Fe_{Al} in luzonite Ga₃AlAs₄ (space group P-43m) (an ordered alloy, in the growth that favours it most, with chemical potentials relative to the elements of 0 eV for Fe and -1.03 eV for Al) was studied in r2SCAN with HSE06 band edges (remark: not checked against measurements), where its formation energy in the +1 charge state with the Fermi level at the valence band maximum equals 1.23 eV, its formation energy in the 0 charge state with the Fermi level at the valence band maximum equals 0.92 eV, its formation energy in the -1 charge state with the Fermi level at the valence band maximum equals 1.73 eV, its formation energy in the -2 charge state with the Fermi level at the valence band maximum equals 3.42 eV and its energy of defect formation with the Fermi level at the gap centre equals 0.89 eV.